First-principles data

1. VAlF5 (space group Immm): HSE E_form -3.49 eV atom⁻¹
2. Ni6Au2Sn9Pb3 (space group Pm): r²SCAN E_form -0.09 eV atom⁻¹
3. SnSe5 (space group #12), nanosheet, 1 ML: r²SCAN (remark: doubtful: it includes the strain energy of another functional's geometry) E_form -0.08 eV atom⁻¹
4. NiAgCu2 (space group #166): PET-OMat-S (machine-learned potential) E_form 0.12 eV atom⁻¹
5. NiAg2Cu4 (space group R3m): r2SCAN+rVV10 (remark: doubtful: it includes the strain energy of another functional's geometry) E_form 0.15 eV atom⁻¹
6. HfPd2Au6 (space group #12): r²SCAN E_form -0.35 eV atom⁻¹
7. HfSn3S4Se4 (space group Cm), sheet, 1 layer: rVV10 E_form -0.54 eV atom⁻¹
8. Cd2ZnSSe2 (space group #156): r²SCAN E_form -0.80 eV atom⁻¹
9. La4Ir3RhAu2 (space group #8): GGA-PBEsol E_form -0.63 eV atom⁻¹
10. VWAl (space group #156): HSE (remark: doubtful: it includes the strain energy of another functional's geometry) E_form -0.23 eV atom⁻¹
11. Nb2GaC (space group #166): mBEEF (remark: doubtful: it includes the strain energy of another functional's geometry) E_form -0.50 eV atom⁻¹
12. Ir2Ni5Pt7Ag2 (space group #121): GGA-PBEsol E_form 0.06 eV atom⁻¹
13. Cr5Mn (space group Cmmm): RPA@r2SCAN E_form 0.02 eV atom⁻¹
14. CoPt2Cu (space group P4/mmm): PET-OMat-S (machine-learned potential) E_form -0.13 eV atom⁻¹
15. V2Ti2O7 (space group #2): HSE (remark: doubtful: the run may have ended in a false, metastable or unconverged electronic or spin state) E_form -2.92 eV atom⁻¹
16. Mg5CdLa8Ge2 (space group I4/mmm): r²SCAN E_form -0.35 eV atom⁻¹
17. Sr4Zn4BiAs3F4 (space group I4mm): r2SCAN+D3(BJ) (remark: doubtful: it includes the strain energy of another functional's geometry) E_form -2.06 eV atom⁻¹
18. ordered Hf0.5Ti0.5Se2 (space group #12), nanosheet, 1 ML: optPBE-vdW E_form -1.17 eV atom⁻¹
19. MgTiPdIn (space group #99): GGA-PBEsol E_form -0.40 eV atom⁻¹
20. Mg3RhCu2 (space group #123): GGA-PBEsol E_form -0.19 eV atom⁻¹
21. Cu5AgO2 (space group #8): BEEF-vdW E_form -0.19 eV atom⁻¹
22. ScInSi2O7 (space group #5): DFT-LDA (remark: doubtful: it includes the strain energy of another functional's geometry) E_form -3.08 eV atom⁻¹
23. SrMg2PtIn (space group #107): DFT-LDA (remark: doubtful: it includes the strain energy of another functional's geometry) E_form -0.55 eV atom⁻¹
24. La3AlGa4SnO14 (space group P3): HSE E_form -2.68 eV atom⁻¹